DFT results

We ran DFT (PBEsol) on wurtzite Al0.67Sc0.33N alloyed with B at 8.33% of the cation sites (no applied stress, one quasirandom Al28Sc16B4N48 supercell, single-domain homogeneous reversal by way of the h-BN-type structure) and found that its half of the polarisation reversal 2P_s along the c-axis is 96.5 μC/cm2.

We ran rev-vdW-DF2 on R-stacked bilayer H-MoTe2 along the AbA BcB → AbA CaC sliding path (biaxial strain of +1%, stacking sequence read from the bottom up, capital letters denote anions) (remark: not checked against measurements; sensitive to the choice of valence shells) and found that its interlayer binding energy E_b is 22.52 meV/Å², its barrier height along the sliding path is 23.77 meV per unit cell, its area-normalised energy barrier to interlayer sliding is 2.168 meV/Å² and its max. interlayer shear stress is 535 MPa.

When a substitutional B atom neighboring a substitutional In atom in silicon (spin-polarized, total moment 1 μB at charge state -1 and 0 μB at charge state -2) is calculated with HISS (remark: the pair isn't bound at some charges; such barriers missed their lab check, and real ones can be far lower), the classical activation energy for electron capture at charge -1, from the CC diagram is 0.13 eV, the Marcus-theory energy barrier to electron capture, initial charge -1 is 0.18 eV and the ΔE_b for h⁺ capture (Marcus), initial charge state -2 is 0.45 eV.

When an O atom (bonded to 2 In and 1 Ga; 3.18 Å from the defect) at interstitial H (charge +1; as a hydroxyl; nearest metals In at 2.7 Å, Ga at 2.7 Å, In at 2.8 Å, In at 2.8 Å and Ga at 3.2 Å) in amorphous 4:2:3 indium-gallium-zinc oxide is calculated with r2SCAN meta-GGA (remark: not checked against measurements; a learned potential made the glass; without the cell's charged background, about 0.2 eV higher per unit of positive charge; with the core hole its sign may differ), the initial-state chemical shift of the O 1s binding energy from its mean in the defect-free film is 0.21 eV and the initial-state contribution to the O 1s binding energy shift, referenced to the same atom with no defect present is 0.05 eV.

When sigma-phase Ta2Al is calculated with rev-vdW-DF2 (remark: not checked against measurements), the ΔG_f(200 °C), harmonic approximation is -0.211 eV atom⁻¹, the ΔG_f(300 °C), harmonic approximation is -0.206 eV atom⁻¹ and the ΔG_f(400 °C), harmonic approximation is -0.201 eV atom⁻¹.

When the decomposition of surface-bound IrCl₃ to surface-bound IrCl₂ and chlorine adatom on Ir(111) is calculated with RPBE//rev-vdW-DF2 (remark: this method puts whole depositions too far uphill; a bond is so stretched that an adsorbate may be little more than its pieces), the reaction energy at infinite separation of the adsorbed species is -0.23 eV.

When oxygen vacancy (V_O) in amorphous indium zinc oxide with In:Zn = 5:1 (simulation cell of 174 atoms, sample ID 6) is calculated with HSE06 + transition-state theory with r²SCAN prefactors (remark: a learned potential made the glass; not checked against measurements), the E_a of defect diffusion in charge state +2, 100–400 °C is 1.28 eV and the log10 D_0 (cm²/s), q = +2, 100–400 °C is -1.1.

We ran r²SCAN+rVV10//rev-vdW-DF2 on the reaction Ti(NH2)CpCl* → Ti(NH2)(Cp)* + Cl* on N/Ti-terminated TiN(100) (remark: the same calculation in rev-vdW-DF2 missed its lab check) and found that its transition-state energy relative to the adsorbed reactant is 0.70 eV.

When an interstitial Mo atom in cubic diamond (carbon) (uncharged defects, concentration 1×10^20 cm^-3) is calculated with PBEsol (partly with r²SCAN force constants) + T-matrix and Boltzmann transport (remark: the same calculation in r2SCAN missed its lab check; from a small supercell, whose images affect the defect strongly), the k_L (T = 200 K) is 639 W/(m K), the k_L (T = 400 K) is 365 W/(m K) and the k_L (T = 600 K) is 328 W/(m K).

When an O vacancy with added Cl near the interface of amorphous HfO2 on amorphous In2O3 (2.0 Å into the amorphous HfO2 from interface 1) is calculated with r2SCAN meta-GGA (remark: one site in one model; shallow levels aren't counted; includes a wider rearrangement of the stack), the equilibrium trap charge state with E_F at E_v of a-In2O3 is 3 e and the thermodynamically stable charge state for E_F at the a-In2O3 CBM is 1 e.

We ran DD-PBE0 on HSE06 geometries on an O dopant on a N site in aluminum nitride (charge 0, spin 1/2, about Cs symmetry, nucleus: Al with 3 N at 1.86 to 1.87 Å and 1 O at 1.87 Å, 3.2 Å from the atom with the most spin) (remark: this charge is never the stable one) and found that its ²⁷Al nuclear quadrupole coupling constant (NQCC) is 11.5 MHz and its spin density integrated over the atom's Voronoi cell is 0.010 electrons.

When monoclinic gallium oxide [C2/m, #12] (β-Ga₂O₃ prototype, setting b < c < a, β = 104°, tensile axis ∥ [001], other σ_ij = 0) is calculated with r2SCAN meta-GGA (remark: not checked against measurements; the functionals may not fail in the same way), the ε_eng at peak tensile stress is 7.8 %.